Crystal	Space group	Case	measured	Method	Calculated widest band gap in the vicinity of the Fermi level [eV]	Calculated E_LUMO − E_HOMO [eV]
ordered In₀.₅Al₀.₅N	No. 8	B-for-Al substitution (site 2 of 3), 1 in every 8 substituted	In0.5Al0.5N (alloy, wurtzite, P63mc): optical gap 2.56 eV (film, sputtered on sapphire, degenerate n-type 10^20-10^21 cm-3, Burstein-Moss shifted)	DFT-PBEsol	1.125	1.125